Calculated properties

Formula	System	Theory	Remark	Work of separation between the interfacial CoSi layer and the rest of the CoSi [J/m2]
the coincidence interface of B20 CoSi(001) with Ti-terminated TiN(111)	matched at 6:15 surface cells, rotated by 0°, TiN strained by 1.5% and -2.4%	r²SCAN	not checked against measurements; an idealized interface; the interface was relaxed in a higher electronic state; its electronic or magnetic state is unsure	3.14